Q: What does optB88-vdW give for a sheet of PbS (lead(II) sulfide) (constrained to the PbSe lattice)?
A: The IP is 5.02 eV.

Task: estimate the DFT-PBEsol result for ZnNiSe2 (space group R-3m).
Answer: N(E) within ~0.2 eV of EF 0.585 states/eV per atom and mean Fermi velocity ⟨vF⟩ 5.311 10⁵ m/s